Computed values

At the r²SCAN+rVV10 level, GaCd2AgSe4 (Cm, No. 8) shows a volume of 26.4 Å³/atom. At the r2SCAN meta-GGA level, VCa3O6 (Cmc21, No. 36) shows a volume of 14.1 Å³/atom.